DFT results

Calculations on the band of the bend of OH bonded to Si (mixed with the rock of CH2 bonded to C and N; rock of CH3 bonded to C; the 2nd highest in wavenumber of 3 such; 2 modes per cell) at the reacting site after the step O-H* + Hf(NEtMe)4 → O-Hf(NEtMe)3* + HNEtMe on OH-terminated amorphous SiO2 (4.1 OH nm⁻²) (cell covering 1.5 square nanometres) with r2SCAN+rVV10 (remark: not checked against measurements; one small patch, and a learned potential made the glass; the product may have lower forms) yield an IR intensity per cell with the field normal to the surface of 4.2 km/mol.